DFT results

Crystal & Space group & System & Theory & Remark & Result \\
\hline
trigonal SnZnSSe & No. 156 & - & PET-OMat-S (machine-learned potential) & - & average volume per atom 28.7 Å³ per atom \\
MoCrTe6 & Fm-3m & - & LDA & doubtful: it includes the strain energy of another functional's geometry & ΔEf 0.60 eV per atom \\
ZrTiSi2 & Pmmn & at 4 GPa & PBEsol & - & average volume per atom 15.7 Å³ per atom \\
V₅B₂Si T2 phase & - & -1% uniaxial strain parallel to [110] & PBE & - & density of states within about 0.4 eV of the Fermi energy 0.451 states/eV per atom; strain energy 1.414 meV/atom; axial stress under uniaxial loading (tensile positive) -4.076 GPa \\